Relaxed structures from a DFT study of these cases:
- an O vacancy with added F near the interface of Al2O3 on 4H-SiC(0001)
- an O vacancy near the interface of Al2O3 on 4H-SiC(0001)

They can include metastable forms and reference structures, such as a clean host or a free molecule. Learned potentials proposed many of the starting structures, and made any amorphous part.

A periodic cell (Al50C75FH4O80Si75, charge -1), relaxed in r2SCAN:
285
Lattice="11.0974 0 0 -0.4268 11.0892 0 0.2194 0.2714 24.2736" pbc="T T T"
C 8.191 0.765 0.146
C 10.346 3.082 0.225
C 7.321 3.709 0.241
C 4.291 4.416 0.167
C 6.497 6.635 0.199
C 0.469 8.194 0.17
C 5.609 9.586 0.238
C 0.045 0.097 0.307
C 5.189 1.473 0.3
C 2.235 2.294 0.349
C 3.478 7.498 0.291
C 8.694 8.891 0.279
C 2.652 10.327 0.259
C 1.313 5.225 0.4
C 9.475 5.958 0.436
Si 6.502 0.229 0.802
Si 8.627 2.49 0.79
Si 5.607 3.225 0.828
Si 4.758 6.165 0.755
Si 6.909 8.375 0.801
Si 0.935 9.897 0.83
Si 3.488 0.942 0.872
Si 0.475 1.831 0.875
Si 7.74 5.423 0.886
Si 1.74 7.003 0.852
Si 9.015 10.661 0.889
Si 2.654 4.012 0.989
Si 9.942 7.683 0.969
Si 3.933 9.186 0.963
Si 10.723 4.722 1.062
C 6.478 0.268 2.74
C 8.618 2.493 2.738
C 5.611 3.234 2.75
C 4.754 6.192 2.713
C 6.923 8.4 2.736
C 3.481 1.018 2.781
C 0.505 1.784 2.787
C 2.631 3.994 2.846
C 7.744 5.443 2.789
C 1.772 6.95 2.777
C 9.905 7.68 2.84
C 3.921 9.161 2.837
C 0.909 9.902 2.765
C 9.023 10.635 2.79
C 10.733 4.719 2.898
Si 1.773 0.529 3.395
Si 9.885 1.274 3.395
Si 6.905 1.997 3.357
Si 3.919 2.739 3.406
Si 9.01 4.208 3.427
Si 6.03 4.961 3.379
Si 3.064 5.73 3.405
Si 8.182 7.173 3.401
Si 5.204 7.91 3.374
Si 2.198 8.675 3.406
Si 10.314 9.415 3.414
Si 7.321 10.13 3.385
Si 4.348 10.885 3.406
Si 0.926 3.484 3.459
Si 0.082 6.456 3.456
C 1.773 0.527 5.309
C 9.886 1.274 5.309
C 6.898 2.003 5.283
C 3.914 2.744 5.313
C 0.926 3.483 5.346
C 9.022 4.219 5.326
C 6.036 4.965 5.294
C 3.059 5.714 5.315
C 0.075 6.445 5.344
C 8.179 7.178 5.307
C 5.196 7.911 5.293
C 2.196 8.661 5.314
C 10.312 9.408 5.315
C 7.32 10.131 5.297
C 4.337 10.883 5.31
Si 6.471 0.278 5.907
Si 3.481 1.02 5.921
Si 0.497 1.755 5.938
Si 8.596 2.497 5.924
Si 5.625 3.239 5.912
Si 2.638 3.981 5.934
Si 10.735 4.716 5.946
Si 7.744 5.457 5.924
Si 4.767 6.197 5.927
Si 1.78 6.938 5.944
Si 9.884 7.682 5.93
Si 6.897 8.406 5.918
Si 3.911 9.149 5.912
Si 0.921 9.892 5.93
Si 9.028 10.634 5.916
C 6.464 0.272 7.808
C 3.48 1.02 7.821
C 0.498 1.753 7.838
C 8.591 2.499 7.826
C 5.628 3.245 7.817
C 2.635 3.976 7.835
C 10.734 4.713 7.842
C 7.753 5.462 7.818
C 4.766 6.195 7.83
C 1.776 6.926 7.84
C 9.882 7.683 7.818
C 6.894 8.405 7.816
C 3.903 9.147 7.821
C 0.923 9.882 7.828
C 9.028 10.634 7.813
Si 8.168 0.768 8.422
Si 5.191 1.519 8.416
Si 4.344 4.47 8.45
Si 8.597 8.908 8.446
Si 5.612 9.625 8.432
Si 10.741 11.109 8.448
Si 2.209 2.251 8.458
Si 10.302 2.981 8.452
Si 7.33 3.755 8.461
Si 1.349 5.2 8.465
Si 9.456 5.966 8.456
Si 6.477 6.681 8.463
Si 3.48 7.421 8.459
Si 0.489 8.153 8.461
Si 2.625 10.386 8.452
C 8.144 0.764 10.329
C 5.197 1.524 10.315
C 10.283 2.967 10.347
C 9.471 5.986 10.335
C 8.585 8.919 10.331
C 5.599 9.618 10.345
C 10.74 11.095 10.343
C 2.22 2.251 10.386
C 7.335 3.779 10.389
C 4.345 4.459 10.356
C 1.348 5.181 10.376
C 6.481 6.678 10.359
C 3.47 7.416 10.367
C 0.491 8.14 10.366
C 2.622 10.394 10.364
Si 6.436 0.252 10.819
Si 0.488 1.74 10.929
Si 8.56 2.489 10.923
Si 5.642 3.251 10.944
Si 9.012 10.633 10.928
Si 3.505 1.024 10.966
Si 2.64 3.981 10.967
Si 10.709 4.715 10.958
Si 4.778 6.195 10.963
Si 1.76 6.897 10.981
Si 9.864 7.709 10.995
Si 6.892 8.394 11.002
Si 3.889 9.137 10.955
Si 0.917 9.855 10.973
Si 7.806 5.525 11.054
H 0.51 1.698 12.406
F 6.21 0.198 12.525
O 10.615 4.695 12.545
H 4.746 6.168 12.456
O 3.709 1.083 12.648
O 8.389 2.397 12.575
O 5.62 3.159 12.622
O 1.815 6.85 12.648
O 9.723 7.913 12.649
O 6.899 8.286 12.603
O 3.809 9.238 12.599
O 0.895 9.665 12.618
O 9.032 10.745 12.563
O 2.784 4.003 12.65
O 8.03 5.692 12.693
Al 4.079 10.733 13.544
Al 3.997 2.923 13.615
Al 8.083 7.458 13.617
Al 9.52 1.109 13.749
Al 9.372 4.256 13.705
Al 1.896 8.442 13.736
Al 10.102 9.454 13.752
Al 6.921 2.504 13.855
Al 2.542 5.446 13.955
O 10.281 2.693 14.153
O 10.458 11.168 14.401
O 7.883 1.06 14.586
O 7.76 3.864 14.612
O 2.652 10.135 14.588
O 5.136 1.993 14.673
O 2.846 7.116 14.74
O 8.636 8.934 14.664
O 2.03 1.748 14.809
O 3.921 4.421 14.756
O 0.394 8.732 14.804
Al 1.074 11.121 14.875
O 1.239 4.609 14.956
Al 0.686 2.866 15.058
O 9.748 5.369 15.069
O 5.133 10.45 15.056
O 7.529 6.865 15.272
Al 7.841 5.201 15.794
Al 6.635 11.206 15.799
Al 0.127 5.575 15.988
Al 3.845 9.635 16.099
Al 4.688 1.46 16.3
Al 8.069 8.424 16.309
Al 4.42 4.446 16.462
Al 2.877 7.227 16.51
O 10.996 2.461 16.64
O 0.598 10.715 16.592
O 6.214 4.379 16.723
O 1.013 6.926 16.67
Al 0.364 8.646 16.657
O 4.553 8.071 16.808
O 2.318 8.934 16.845
O 6.344 1.392 16.888
O 7.343 10.073 16.923
O 3.456 11.153 16.976
O 4.018 2.836 17.199
O 9.681 8.491 17.165
O 8.79 5.125 17.328
O 3.252 5.598 17.257
Al 0.254 0.988 17.527
O 0.271 4.781 17.61
Al 6.839 2.938 17.683
Al 9.951 3.644 17.72
O 7.192 7.54 17.814
O 8.514 2.59 17.918
Al 1.93 10.496 17.87
O 1.857 1.144 18.333
Al 1.815 5.297 18.366
Al 8.516 6.501 18.422
Al 5.4 7.842 18.409
O 10.11 0.258 18.497
O 0.606 9.044 18.584
Al 3.22 2.204 18.672
Al 7.152 10.354 18.742
Al 9.955 8.988 19.006
O 5.566 9.617 18.981
O 2.283 3.685 19.135
O 10.435 2.868 19.278
O 6.193 3.404 19.336
Al 9.172 1.505 19.408
O 9.774 7.216 19.426
O 2.613 10.073 19.413
O 7.383 0.881 19.546
O 4.55 1.178 19.54
O 5.483 6.28 19.497
O 3.759 7.942 19.606
O 1.63 6.506 19.652
Al 1.977 8.375 19.726
O 8.324 9.426 19.669
O 8.176 5.42 19.795
Al 4.23 10.431 19.839
Al 6.53 5.005 20.008
Al 0.83 3.188 20.058
Al 5.951 2.015 20.45
Al 4.406 6.906 20.845
O 1.296 1.804 20.942
Al 9.386 6.25 20.95
O 9.657 1.03 21.139
O 10.447 9.632 21.077
O 0.608 4.475 21.164
Al 0.324 0.317 21.539
O 4.371 2.681 21.512
Al 1.465 6.094 21.464
Al 8.575 9.218 21.473
O 3.393 5.616 21.594
O 1.747 8.392 21.552
O 4.342 10.279 21.614
O 8.225 7.409 21.67
O 5.667 7.825 21.747
O 7.223 2.288 21.811
O 6.463 5.074 21.822
O 10.872 6.829 21.801
Al 2.822 1.604 21.863
O 7.21 10.298 22
O 1.798 11.032 21.969
O 9.219 4.67 22.068
Al 8.347 0.869 22.378
Al 0.047 8.482 22.449
Al 6.834 6.767 22.519
Al 5.641 9.492 22.55
Al 7.664 3.898 22.561
Al 3.906 4.149 22.578
Al 2.795 9.702 22.597
Al 10.858 4.298 22.742
O 9.373 9.102 23.146
O 11.047 0.535 23.2
O 2.604 2.831 23.151
O 1.258 5.325 23.24
O 3.702 8.223 23.174
H 5.4 1.736 23.477
H 9.742 6.288 23.623

A periodic cell (Al50C75FH4O80Si75, net moment 1 μB), relaxed in r2SCAN:
285
Lattice="11.0974 0 0 -0.4268 11.0892 0 0.2194 0.2714 24.2736" pbc="T T T"
C 8.181 0.779 0.135
C 10.342 3.094 0.232
C 7.321 3.726 0.234
C 4.292 4.442 0.167
C 6.494 6.653 0.191
C 0.467 8.217 0.153
C 5.607 9.606 0.232
C 0.042 0.116 0.302
C 5.185 1.501 0.306
C 2.226 2.337 0.349
C 3.475 7.532 0.301
C 8.691 8.904 0.27
C 1.308 5.252 0.39
C 9.474 5.975 0.427
C 2.645 10.39 0.527
Si 6.495 0.249 0.809
Si 8.622 2.506 0.792
Si 5.61 3.255 0.834
Si 4.761 6.185 0.756
Si 1.733 7.029 0.848
Si 6.911 8.39 0.801
Si 3.495 1.042 0.942
Si 0.473 1.851 0.881
Si 7.741 5.441 0.884
Si 0.891 9.91 0.85
Si 9.005 10.676 0.882
Si 2.651 4.05 0.993
Si 9.938 7.698 0.966
Si 3.968 9.188 0.996
Si 10.721 4.742 1.062
C 6.476 0.289 2.74
C 8.615 2.51 2.734
C 4.753 6.216 2.71
C 6.924 8.419 2.732
C 3.483 1.061 2.823
C 0.505 1.802 2.786
C 5.611 3.259 2.751
C 2.63 4.022 2.847
C 7.744 5.463 2.783
C 1.772 6.974 2.769
C 9.905 7.699 2.833
C 0.905 9.921 2.778
C 9.021 10.653 2.781
C 10.733 4.738 2.894
C 3.926 9.184 2.857
Si 1.768 0.553 3.41
Si 9.883 1.292 3.396
Si 6.904 2.019 3.363
Si 3.922 2.781 3.431
Si 9.009 4.226 3.427
Si 6.032 4.984 3.382
Si 3.062 5.755 3.409
Si 8.183 7.191 3.401
Si 5.211 7.927 3.387
Si 2.196 8.694 3.416
Si 10.306 9.432 3.421
Si 7.32 10.149 3.386
Si 4.352 10.911 3.424
Si 0.925 3.505 3.462
Si 0.081 6.475 3.455
C 1.773 0.545 5.313
C 9.885 1.29 5.305
C 6.897 2.021 5.283
C 3.915 2.77 5.325
C 0.927 3.501 5.345
C 9.022 4.236 5.322
C 6.036 4.984 5.293
C 3.059 5.734 5.314
C 0.075 6.463 5.34
C 8.18 7.196 5.303
C 5.198 7.929 5.296
C 2.196 8.679 5.316
C 10.31 9.425 5.316
C 7.32 10.148 5.294
C 4.338 10.903 5.317
Si 6.473 0.296 5.912
Si 3.481 1.041 5.928
Si 0.495 1.773 5.941
Si 8.596 2.514 5.925
Si 5.627 3.26 5.919
Si 2.636 4.003 5.941
Si 10.735 4.733 5.946
Si 7.745 5.474 5.924
Si 4.767 6.214 5.931
Si 1.779 6.956 5.948
Si 9.884 7.697 5.932
Si 6.899 8.424 5.921
Si 3.911 9.166 5.918
Si 0.92 9.909 5.935
Si 9.027 10.651 5.919
C 6.465 0.287 7.808
C 3.481 1.035 7.822
C 0.498 1.768 7.837
C 8.592 2.513 7.824
C 5.63 3.26 7.819
C 2.635 3.992 7.836
C 10.734 4.728 7.838
C 7.754 5.477 7.815
C 4.766 6.21 7.828
C 1.775 6.941 7.839
C 9.882 7.697 7.816
C 6.895 8.42 7.814
C 3.903 9.161 7.821
C 0.924 9.896 7.827
C 9.028 10.649 7.812
Si 8.169 0.783 8.423
Si 5.192 1.533 8.417
Si 8.597 8.922 8.445
Si 5.613 9.639 8.433
Si 10.742 11.124 8.447
Si 2.209 2.266 8.459
Si 10.302 2.995 8.45
Si 7.332 3.77 8.46
Si 4.345 4.485 8.451
Si 1.348 5.214 8.465
Si 9.457 5.979 8.455
Si 6.477 6.694 8.462
Si 3.481 7.435 8.459
Si 0.489 8.168 8.461
Si 2.625 10.4 8.452
C 8.145 0.775 10.329
C 5.198 1.535 10.315
C 10.284 2.978 10.343
C 9.472 5.995 10.333
C 8.586 8.929 10.328
C 5.599 9.629 10.345
C 10.741 11.107 10.341
C 2.22 2.261 10.383
C 7.338 3.79 10.385
C 4.346 4.47 10.354
C 1.347 5.19 10.373
C 6.481 6.689 10.355
C 3.47 7.426 10.364
C 0.492 8.153 10.363
C 2.623 10.405 10.362
Si 6.437 0.262 10.819
Si 0.489 1.751 10.927
Si 8.564 2.501 10.919
Si 5.645 3.261 10.938
Si 9.014 10.642 10.922
Si 3.504 1.034 10.964
Si 2.641 3.989 10.962
Si 10.709 4.724 10.957
Si 4.778 6.206 10.963
Si 1.76 6.907 10.974
Si 9.866 7.718 10.989
Si 6.892 8.404 10.999
Si 3.888 9.146 10.952
Si 0.918 9.867 10.972
Si 7.806 5.535 11.05
H 0.511 1.707 12.405
F 6.209 0.206 12.525
O 10.617 4.694 12.543
H 4.744 6.179 12.456
O 3.707 1.089 12.648
O 8.399 2.411 12.573
O 5.628 3.164 12.616
O 2.787 4.001 12.645
O 1.811 6.854 12.639
O 9.728 7.915 12.642
O 6.9 8.294 12.6
O 3.802 9.241 12.598
O 0.901 9.68 12.619
O 9.037 10.746 12.558
O 8.026 5.699 12.688
Al 4.074 10.735 13.543
Al 4.017 2.925 13.597
Al 8.083 7.448 13.601
Al 9.524 1.1 13.746
Al 9.379 4.23 13.697
Al 1.905 8.433 13.721
Al 10.096 9.453 13.738
Al 6.926 2.497 13.845
Al 2.539 5.427 13.946
O 10.289 2.677 14.154
O 10.442 11.154 14.416
O 7.885 1.053 14.575
O 7.765 3.851 14.609
O 2.663 10.113 14.601
O 5.142 1.984 14.662
O 3.925 4.409 14.747
O 2.836 7.093 14.732
O 8.636 8.926 14.65
O 2.022 1.699 14.835
O 0.405 8.744 14.793
Al 1.061 11.074 14.87
O 1.245 4.576 14.955
Al 0.691 2.831 15.061
O 9.749 5.347 15.065
O 5.127 10.456 15.063
O 7.542 6.853 15.264
Al 7.866 5.191 15.777
Al 6.644 11.193 15.783
Al 0.131 5.545 15.977
Al 3.842 9.608 16.091
Al 4.691 1.421 16.277
Al 8.075 8.407 16.283
Al 4.423 4.419 16.447
Al 2.868 7.191 16.498
O 10.984 2.425 16.642
O 0.999 6.911 16.649
Al 0.362 8.628 16.635
O 0.593 10.674 16.6
O 6.215 4.364 16.718
O 4.556 8.027 16.759
O 6.348 1.372 16.88
O 2.326 8.901 16.869
O 7.361 10.06 16.904
O 3.467 11.121 17.005
O 4.018 2.803 17.177
O 9.68 8.478 17.15
O 8.801 5.096 17.323
O 3.243 5.559 17.256
Al 0.245 0.951 17.522
O 0.283 4.744 17.602
Al 6.835 2.923 17.661
Al 9.965 3.613 17.722
O 7.206 7.52 17.793
O 8.511 2.573 17.933
Al 1.924 10.464 17.879
O 1.848 1.111 18.335
Al 5.415 7.799 18.341
Al 1.823 5.222 18.368
Al 8.528 6.48 18.404
O 10.11 0.223 18.521
Al 3.226 2.16 18.638
O 0.6 9.017 18.582
Al 7.149 10.322 18.715
O 5.562 9.573 18.902
Al 9.936 8.983 18.965
O 2.288 3.617 19.16
O 10.452 2.809 19.28
O 6.198 3.38 19.322
Al 9.132 1.49 19.376
O 5.507 6.24 19.445
O 9.765 7.217 19.42
O 2.611 10.045 19.441
O 7.36 0.842 19.537
O 4.548 1.167 19.53
O 3.739 7.866 19.528
O 1.612 6.439 19.645
Al 1.967 8.307 19.647
O 8.314 9.407 19.668
Al 4.258 10.43 19.742
O 8.195 5.4 19.785
Al 6.553 4.975 19.984
Al 0.851 3.067 20.08
Al 5.928 2.012 20.441
Al 4.421 6.845 20.76
Al 9.384 6.244 20.938
O 1.31 1.634 20.956
O 9.566 1.056 21.146
O 10.442 9.66 21.084
O 0.636 4.365 21.19
Al 1.456 6.006 21.441
Al 11.203 0.348 21.511
O 4.37 2.694 21.513
O 1.737 8.406 21.474
Al 8.552 9.189 21.466
O 4.417 10.16 21.488
O 3.387 5.614 21.579
O 8.214 7.388 21.668
O 5.629 7.754 21.741
O 7.179 2.277 21.814
O 6.461 5.048 21.802
O 10.889 6.819 21.77
Al 2.851 1.633 21.917
O 7.193 10.264 22.003
O 9.222 4.66 22.06
Al 2.866 9.56 22.278
Al 8.252 0.856 22.382
Al 0.038 8.483 22.443
O 2.137 11.098 22.354
Al 6.822 6.731 22.514
Al 5.638 9.431 22.549
Al 7.663 3.886 22.556
Al 3.923 4.168 22.58
Al 10.851 4.28 22.753
O 9.365 9.098 23.134
O 11.128 0.516 23.186
O 2.595 2.893 23.154
O 1.241 5.339 23.234
O 3.733 8.335 23.206
H 5.372 1.764 23.484
H 9.743 6.299 23.613

A periodic cell (Al50C75FH4O80Si75, charge -1), relaxed in r2SCAN:
285
Lattice="11.0974 0 0 -0.4268 11.0892 0 0.2194 0.2714 24.2736" pbc="T T T"
C 8.169 0.769 0.119
C 10.325 3.041 0.185
C 7.315 3.722 0.196
C 4.277 4.411 0.163
C 6.479 6.631 0.223
C 0.431 8.177 0.199
C 5.58 9.602 0.177
C 0.047 0.053 0.301
C 5.169 1.487 0.303
C 1.286 5.199 0.344
C 3.425 7.483 0.26
C 8.67 8.884 0.259
C 2.581 10.446 0.28
C 2.212 2.304 0.368
C 9.452 5.95 0.407
Si 6.478 0.238 0.798
Si 8.603 2.492 0.773
Si 5.605 3.243 0.823
Si 4.734 6.16 0.753
Si 1.696 6.981 0.843
Si 6.883 8.374 0.789
Si 0.454 1.807 0.868
Si 7.726 5.422 0.891
Si 3.915 9.177 0.89
Si 0.866 9.864 0.881
Si 8.988 10.653 0.855
Si 3.486 1.042 0.974
Si 2.632 4.025 0.986
Si 10.696 4.704 1.014
Si 9.907 7.667 0.976
C 6.458 0.268 2.716
C 8.592 2.494 2.709
C 5.595 3.241 2.732
C 4.726 6.197 2.692
C 6.895 8.411 2.707
C 3.464 1.029 2.816
C 0.481 1.774 2.763
C 2.609 3.996 2.831
C 7.724 5.443 2.775
C 1.74 6.934 2.754
C 9.871 7.675 2.829
C 3.88 9.173 2.764
C 0.904 9.893 2.769
C 9.008 10.638 2.75
C 10.709 4.709 2.852
Si 5.175 7.918 3.349
Si 1.745 0.529 3.405
Si 9.857 1.275 3.383
Si 6.883 2 3.353
Si 3.905 2.762 3.419
Si 0.899 3.483 3.443
Si 8.989 4.206 3.416
Si 6.009 4.967 3.373
Si 3.037 5.73 3.4
Si 0.049 6.445 3.441
Si 8.149 7.175 3.397
Si 2.175 8.659 3.397
Si 10.286 9.41 3.408
Si 7.303 10.134 3.372
Si 4.333 10.881 3.402
C 1.745 0.53 5.29
C 9.855 1.275 5.282
C 6.869 2.001 5.262
C 3.891 2.752 5.299
C 0.899 3.483 5.317
C 8.995 4.217 5.302
C 6.01 4.969 5.269
C 3.033 5.715 5.291
C 0.043 6.442 5.316
C 8.145 7.183 5.287
C 5.165 7.92 5.257
C 2.174 8.658 5.287
C 10.282 9.411 5.291
C 7.294 10.134 5.269
C 4.313 10.879 5.286
Si 6.445 0.276 5.91
Si 3.457 1.023 5.911
Si 0.465 1.758 5.925
Si 8.565 2.494 5.92
Si 5.602 3.244 5.908
Si 2.61 3.985 5.924
Si 10.706 4.714 5.934
Si 7.717 5.458 5.914
Si 4.741 6.201 5.911
Si 1.75 6.936 5.927
Si 9.853 7.682 5.916
Si 6.865 8.414 5.913
Si 3.886 9.151 5.91
Si 0.893 9.891 5.915
Si 8.995 10.638 5.911
C 6.428 0.271 7.791
C 3.45 1.026 7.786
C 0.464 1.758 7.805
C 8.554 2.495 7.806
C 5.602 3.249 7.789
C 2.606 3.98 7.806
C 10.704 4.713 7.813
C 7.724 5.464 7.794
C 4.739 6.199 7.797
C 1.744 6.925 7.804
C 9.852 7.685 7.79
C 6.859 8.414 7.798
C 3.873 9.151 7.798
C 0.89 9.885 7.794
C 8.987 10.64 7.79
Si 5.165 1.52 8.419
Si 2.177 2.256 8.434
Si 10.263 2.98 8.433
Si 4.317 4.471 8.433
Si 1.319 5.2 8.444
Si 9.427 5.967 8.435
Si 6.449 6.686 8.449
Si 3.45 7.421 8.428
Si 0.462 8.156 8.433
Si 8.564 8.915 8.43
Si 2.593 10.396 8.422
Si 10.702 11.115 8.42
Si 8.114 0.766 8.45
Si 7.298 3.755 8.45
Si 5.579 9.639 8.466
C 8.084 0.762 10.339
C 5.146 1.548 10.27
C 2.172 2.264 10.344
C 10.245 2.971 10.314
C 4.312 4.468 10.329
C 1.316 5.18 10.343
C 9.446 5.987 10.305
C 6.455 6.671 10.336
C 3.427 7.399 10.313
C 0.472 8.147 10.324
C 8.559 8.926 10.304
C 2.583 10.412 10.313
C 10.701 11.105 10.297
C 7.301 3.778 10.364
C 5.546 9.605 10.364
Si 3.475 1.054 10.918
Si 0.45 1.747 10.893
Si 8.521 2.478 10.903
Si 5.6 3.241 10.924
Si 2.611 3.981 10.95
Si 10.683 4.711 10.929
Si 4.746 6.198 10.931
Si 1.73 6.891 10.948
Si 3.819 9.118 10.901
Si 0.882 9.876 10.919
Si 8.965 10.652 10.902
Si 7.783 5.514 11.035
Si 9.848 7.714 10.95
Si 6.86 8.396 10.983
Si 6.325 0.271 11.124
H 0.475 1.702 12.368
H 4.702 6.191 12.423
O 10.619 4.68 12.513
O 3.514 9.168 12.538
O 9.078 10.755 12.538
O 3.618 1.121 12.603
O 8.408 2.468 12.567
O 5.591 3.178 12.599
O 2.761 3.994 12.631
O 1.808 6.843 12.614
O 9.782 7.907 12.605
O 6.973 8.219 12.566
O 0.845 9.701 12.566
O 8.06 5.649 12.671
Al 4.16 10.738 13.317
Al 3.986 2.861 13.603
Al 9.335 4.217 13.633
Al 8.185 7.472 13.57
Al 2.037 8.475 13.617
Al 10.218 9.523 13.646
Al 9.55 1.107 13.729
Al 6.905 2.462 13.819
Al 2.552 5.429 13.925
F 5.521 9.965 13.956
O 10.281 2.698 14.132
O 10.506 11.212 14.385
O 7.931 1.051 14.575
O 5.184 1.912 14.619
O 7.737 3.849 14.625
O 8.801 8.943 14.616
O 3.947 4.41 14.714
O 2.869 7.114 14.71
O 2.851 10.275 14.658
O 2.021 1.767 14.823
O 0.563 8.92 14.77
Al 1.119 11.118 14.908
Al 0.671 2.861 15.034
O 1.253 4.602 14.959
O 9.765 5.345 15.013
O 7.629 6.913 15.233
Al 7.942 5.24 15.733
Al 7.219 0.252 15.944
Al 0.134 5.563 15.974
O 5.155 10.775 16.104
Al 8.185 8.475 16.216
Al 3.779 9.761 16.218
Al 4.899 1.361 16.305
Al 4.475 4.468 16.401
Al 2.835 7.236 16.474
O 10.918 2.467 16.63
O 0.966 6.985 16.579
Al 0.372 8.698 16.58
O 0.516 10.77 16.659
O 6.269 4.599 16.778
O 6.583 1.69 16.906
O 4.476 8.066 16.882
O 2.281 8.999 16.89
O 7.558 10.123 16.947
O 4.176 2.853 17.094
O 3.572 0.397 17.173
O 3.257 5.593 17.229
O 9.732 8.483 17.174
O 8.934 5.161 17.295
Al 11.222 1.027 17.593
O 0.383 4.776 17.633
Al 6.898 3.186 17.733
O 7.301 7.526 17.706
Al 10.068 3.664 17.795
Al 1.782 10.52 17.971
O 8.543 2.815 18.233
Al 5.634 7.839 18.209
Al 8.655 6.556 18.349
Al 3.3 1.972 18.363
Al 1.952 5.14 18.406
O 1.655 1.185 18.555
O 9.56 11.295 18.57
O 0.579 9.137 18.669
Al 7.197 10.367 18.716
O 5.592 9.54 18.898
Al 9.906 9.078 19.013
O 2.467 3.518 19.096
O 10.66 2.656 19.237
O 6.157 3.543 19.387
O 9.857 7.26 19.43
O 2.701 10.046 19.382
O 4.635 1.199 19.465
Al 9.137 1.568 19.452
O 5.377 6.515 19.527
O 7.387 0.86 19.593
O 8.199 9.289 19.645
O 8.141 5.563 19.743
O 1.738 6.437 19.664
Al 4.333 10.497 19.685
Al 1.809 8.423 19.834
Al 1.133 2.725 19.989
Al 6.484 5.182 19.962
Al 5.934 2.078 20.418
O 3.42 8.163 20.583
Al 9.457 6.281 20.913
O 10.217 9.717 20.963
O 1.542 1.337 21.097
O 0.781 4.103 21.13
Al 4.439 6.916 21.072
O 9.639 1.207 21.234
Al 1.529 5.771 21.39
Al 8.532 9.183 21.429
Al 11.165 0.281 21.502
O 1.384 9.057 21.52
O 4.528 10.344 21.453
O 4.451 2.557 21.61
O 3.452 5.476 21.592
O -0.048 6.821 21.721
O 8.31 7.385 21.721
O 7.219 2.357 21.788
O 6.483 5.17 21.792
O 5.754 7.896 21.864
O 9.298 4.658 21.973
Al 3.039 9.338 22.032
O 7.289 10.367 21.977
Al 3.028 1.433 22.115
Al 8.263 0.956 22.378
Al 7.69 3.962 22.502
Al 0.009 8.507 22.522
Al 5.771 9.611 22.487
Al 3.945 4.056 22.601
Al 6.905 6.795 22.576
Al 10.901 4.117 22.66
O 2.755 10.947 23.035
O 3.527 8.024 23.103
O 9.371 9.122 23.122
O 0.367 0.28 23.156
O 2.623 2.799 23.173
O 1.248 5.21 23.186
H 5.365 1.749 23.483
H 9.726 6.259 23.593
